With MS1, we obtain for a Sc₂InN(001) slab (space group Cmcm) (9.0 Å thick film) an E_vac − EF of 3.30 eV.
Calculations on a Co₂PtNi₄(010) slab (space group Imm2) (7.0 Å thick film) with AM05 yield an E_vac − EF of 4.62 eV.
Calculations on the (100) surface of YCu4As2 (space group P42/mnm) (11.0 Å film) with N12 yield an E_vac − EF of 4.26 eV.
With DFT (PBEsol), we obtain for a (100)-oriented film of Sc₅SiSe₄ (≈9-Å-thick layer, film plane {310} in the underlying cubic frame, outermost Se exchanged for Te) an E_vac − EF of 3.51 eV.
Calculations on a Ti₅FeN₆(010) slab (space group C2/m) (8.9 Å thick film) with DFT (PBEsol) (remark: not the ground state) yield an E_vac − EF of 3.47 eV.
Calculations on a NaCl-type neptunium monoselenide(110) slab (12.1 Å thick film) with DFT (PBEsol) yield an E_vac − EF of 2.97 eV.
Calculations on a D019 Ti₃Sn(10-11) slab (space group P6₃/mmc) (6.9 Å thick film) with DFT-LDA yield an E_vac − EF of 3.19 eV.
Calculations on a MgY₂Sc(110) slab (space group P4mm) (9.9 Å thick film) with HSE06 hybrid DFT yield an E_vac − EF of 3.08 eV.
With HSE06 hybrid DFT, we obtain for a (110)-oriented film of Sc₂HfGa (around 9 Å in thickness, indices relative to the ordered structure's axes, outermost Ga exchanged for Pb) an E_vac − EF of 4.01 eV.
Calculations on the (101) surface of PdTl2 (space group I4/mcm) (6.5 Å film) with DFT (PBEsol) yield an E_vac − EF of 4.02 eV.
Calculations on a Ti₂FeCoSb₂(110) slab (space group I-42d) (8.3 Å thick film) with WC (remark: doubtful) yield an E_vac − EF of 4.03 eV.
Calculations on a Ti₃Ga(111) slab (space group Pm-3m) (9.2 Å thick film) with WC yield an E_vac − EF of 3.98 eV.
Calculations on a (100) film of Ta3W2Mo (about 8 Å thick (on the ordered crystal's own axes)) with HSE06 hybrid DFT yield an E_vac − EF of 3.85 eV.
Calculations on a (110)-oriented film of GdPtSi (ca. 7 Å thick, outermost platinum exchanged for palladium) with HSEsol yield an E_vac − EF of 3.82 eV.
Calculations on a (11-20)-oriented film of Au₂InSn (around 8 Å in thickness, indices relative to the ordered structure's axes, outermost In exchanged for Bi) with r2SCAN meta-GGA yield an E_vac − EF of 4.17 eV.
Calculations on a HfTiMoNi(110) slab (space group P4mm) (11.2 Å thick film) with HISS+SOC yield an E_vac − EF of 4.13 eV.
With TASK, we obtain for a Hf₆GaBi₂(10-10) slab (space group P-62m) (13.1 Å thick film) an E_vac − EF of 3.40 eV.
Calculations on an AuAsTe(100) slab (space group C2/m) (5.9 Å thick film) with r2SCAN meta-GGA yield an E_vac − EF of 4.41 eV.
With vdW-DF3-opt1, we obtain for the (100) surface of Ti2Mo2N3 (space group I4/mmm) (10.5 Å film) an E_vac − EF of 3.67 eV.
With r2SCAN+SOC, we obtain for a BaSr₂In₃(110) slab (space group P4/mmm) (8.6 Å thick film) an E_vac − EF of 3.13 eV.
Calculations on a Sc₃PdGa₂(101) slab (space group P4/mmm) (12.6 Å thick film) with r2SCAN+SOC yield an E_vac − EF of 3.46 eV.
Calculations on the (110) surface of MgFeIr2 (space group Fm-3m) (4.3 Å film) with DFT (PBEsol) yield an E_vac − EF of 4.32 eV.
Calculations on the (110) surface of MgScNiCu (space group F-43m) (6.6 Å film) with DFT (PBEsol) yield an E_vac − EF of 3.78 eV.
With HISS, we obtain for the (110) surface of Y2ScZn (space group P4mm) (9.7 Å film) an E_vac − EF of 3.06 eV.